| Crystal | Symmetry | System | Method | Result |
|---|---|---|---|---|
| rhombohedral HfPd4Ga3 | No. 166 | - | r2SCAN meta-GGA | reflectance at 589 nm 49.60 %; refractive index at 589 nm 2.728; extinction coefficient at 589 nm 2.784; refractive index at 193 nm 1.893; extinction coefficient at 193 nm 2.002 |
| 2H-tungsten ditelluride | - | uniaxially strained by +1.5% along [11-20], zero transverse strain | r2SCAN+rVV10 | reflectance at 589 nm 42.87 %; refractive index at 589 nm 4.475; extinction coefficient at 589 nm 1.163; refractive index at 193 nm 1.410; extinction coefficient at 193 nm 2.069 |
| Mn2IrCo2PdGa2 | P-4m2 | at 2 GPa | r2SCAN meta-GGA | reflectance at 589 nm 49.59 %; refractive index at 589 nm 3.800; extinction coefficient at 589 nm 2.667; refractive index at 193 nm 1.691; extinction coefficient at 193 nm 1.990 |
| monoclinic FeTi2Si2 | No. 12 | (001)-plane biaxial strain: -3% | DFT (PBEsol) | reflectance at 589 nm 51.58 %; refractive index at 589 nm 3.059; refractive index at 193 nm 2.037; extinction coefficient at 193 nm 2.049 |